Calculated properties

Crystal & System & Theory & Remark & C 1s binding energy minus that of C bonded to H, 2 C and Mg in gaseous MgCp2 [eV] & Initial-state part of the C 1s shift (relative to C bonded to H, 2 C and Mg in gaseous MgCp2) [eV] & Final-state (screening) part of the C 1s shift (relative to C bonded to H, 2 C and Mg in gaseous MgCp2) [eV] \\
\hline
a-SiO$_{2}$ with OH coverage of 4.1 nm⁻² & C atom (bonded to H, 2 C and Mg; one of 6 alike) of intact adsorbed MgCp2, adsorption density 0.69 nm⁻² & r²SCAN ΔSCF on r²SCAN+rVV10 geometries & not checked against measurements; one small patch, and a learned potential made the glass; the surface is metastable, as it has a lower form; partly dissociated, with a bond stretched by over 18% & -1.16 & -0.38 & -0.78 \\